With PET-OMat-S (machine-learned potential), we obtain for SiGe2 in C222_1 an energy of mixing from Ge and Si in the P43212 structure of 33.55 meV/atom.
Calculations on Si5Ge in P21 with PET-OMat-S (machine-learned potential) yield an energy of mixing from Ge and Si in the P43212 structure of 21.97 meV/atom.